Compound & Symmetry & Case & Theory & Remark & Result \\
\hline
Si₂₈B₆P₄O₇₅ model of BPSG with three B and two P for every 14 Si & - & reaction Si-O + H2O → Si-OH + H-O of one molecule with one Si-O bond, local geometry of one site selected for a low transition state: Si–O 1.62 Å, Si–O–Si 133°, 4 O nearest neighbours at the attacked Si, 2 Si at the leaving O & PBE0-D3(BJ) on r²SCAN+rVV10 geometries & the glass is a bond-switching model & calculated Γ-point band gap of the cell before the molecule is introduced 7.81 eV; calculated zone-center band gap of the supercell with the intact molecule next to the reaction site 7.79 eV; calculated supercell bandgap at the Γ point in the transition state 7.78 eV; calculated Γ-point band gap of the product supercell 7.76 eV \\
SiCl₂ adsorbed on silanol-terminated α-quartz SiO₂(0001), 9.7 geminal Si–OH nm⁻² & - & molecularly adsorbed at 0.70 per nm² & HSE06-D3//r²SCAN+rVV10 & the same calculation in r2SCAN+rVV10 missed its lab check & binding energy to the surface (negative if bound) -0.85 eV \\
H atom elimination from C₂H₅F upon gas-phase electron capture to leave the CH₃CHF⁻ anion & - & parent molecule: fluoroethane & ωB97M-V//ωB97X-D3(BJ) & not checked against measurements & thermodynamic threshold (T = 0 K) 4.09 eV \\
Zr₅Ge₃ & P6₃/mcm, no. 193 & r2SCAN-relaxed structure & PBEsol + Boltzmann transport with a constant mean free path & not checked against measurements & transverse Lorentz-force magnetoresistance Δρ/ρ (mean over three axes, B × MFP = 100 T nm) 1.9 %; transverse Lorentz-force magnetoresistance Δρ/ρ (mean over three axes, B × MFP = 1000 T nm) 41 %; orbital Δρ/ρ (B ∥ I, three-axis average, Bℓ = 100 T nm) 0.77 %; orbital Δρ/ρ (B ∥ I, three-axis average, Bℓ = 1000 T nm) 13 % \\
SiCl₂F₂ on the Si-terminated IrSi(011) surface (axes b < a < c) & - & - & optB88-vdW//rev-vdW-DF2 & the same calculation in rev-vdW-DF2 missed its lab check & ΔE_ads (negative for stable adsorption) -0.47 eV; formation energy with HF(g), SiH₄(g), HCl(g) and H₂(g) as reference species -4.76 eV \\
β-trisilicon tetranitride & P6₃/m, no. 176 & vacancy–oxygen defect pair (V_{N}–O_{N}), charge +1, spin 1/2, on the N site with 3 Si at a mean 1.73 Å and the N site with 3 Si at a mean 1.74 Å, about Cs symmetry, nucleus: N with 3 Si at 1.71 to 1.75 Å, 3.6 Å from the atom with the most spin, mean of 2 alike & r²SCAN on HSE06 geometries & this charge is never the stable one & e²Qq/h (¹⁴N) -2.24 MHz; Voronoi spin population of the atom 0.021 electrons \\
tetragonal P42/nmc Hf₀.₅Zr₀.₅O₂ with La substituting 6.25% of the cation sites and charge-compensating vacancies on 1.56% of the O sites & - & in-plane lattice fixed to the polar phase's (001) plane at -2% biaxial strain, most stable orientation of this phase, one Hf₁₅Zr₁₅La₂O₆₃ special quasirandom structure & r²SCAN+rVV10 & this method missed its lab check & energy difference from the polar Pca2_1 film, E − E_film(Pca2_1) 18.8 meV per formula unit \\
Si-terminated TaSi₂(101̄2) slab with Br substituted at one Si site 4.2 Å below the surface & - & - & BEEF-vdW on rescaled rev-vdW-DF2 geometries & the same calculation in rev-vdW-DF2 missed its lab check on pure metals & substitution energy ΔE_sub (Br source: HBr gas minus 0.5 H₂, Si sink: solid Si) 3.77 eV \\
bare InP(110) following chlorine adsorption, 12.2 × 10¹⁴ cm⁻² Cl added & - & in-plane supercell area: 1.47 nm2 & r²SCAN+rVV10 & a rebuilt layer, which a real surface needn't reach & Q_Bader (mean) of added Cl bound to 2 In -0.62 e; mean Cl-In bond length for added Cl bonded to 2 In 2.597 angstrom \\
gaseous AlMe2Cl⁻ & - & doublet, anion of: chlorodimethylaluminium (DMAC) & ωB97X-D3(BJ) & - & distance from the aluminum centre to a ligand carbon atom 2.004 angstrom; Al–Cl separation 2.245 angstrom; θ_C-Al-C 112 °; angle C-Al-Cl 106 ° \\
monoclinic ZrO2 & P21/c & C on O's site next to a vacancy of O, charge -2, on the O site with 4 Zr at 2.15 to 2.27 Å, atom: O with 3 Zr at 2.00 to 2.18 Å, 2.6 Å from the defect & HSE06 ΔSCF on r²SCAN geometries & such values missed their lab check & ΔE_B(O 1s) relative to the same site in the perfect lattice -0.72 eV; O 1s binding energy minus its site-averaged value in the defect-free lattice -0.97 eV \\
CHCC on the Si-terminated C49-TiSi₂(021) surface (a < c < b) & - & - & r²SCAN+rVV10//rev-vdW-DF2 & the same calculation in rev-vdW-DF2 missed its lab check & E_f (vs. CH₄(g), H₂(g)) 4.35 eV \\